Calculated properties

At the ωB97M-V level, the gas-phase reaction Si(CH3)3(OC(CF3)(CHC(CF3)(O))) → Hhfac + Si(CH2)(CH3)2 (Hhfac: hexafluoroacetylacetone (enol)) shows a transition-state imaginary frequency, given as a positive number of 1015 cm-1, a breaking C-H bond distance at the TS of 1.571 Å, a breaking Si-O bond distance at the TS of 2.604 Å and an O–H distance in the transition state, forming bond of 1.141 Å.

According to PBE0-D3(BJ), the gas-phase reaction ZnH(NEt2) → ZnH(NHEt) + C2H4 has an absolute value of the TS imaginary frequency of 977 cm-1, a transition-state C-H bond length (bond being broken) of 1.715 Å, a transition-state N-C bond length (bond being broken) of 1.547 Å and a d(N-H) of the forming bond in the transition state of 1.145 Å.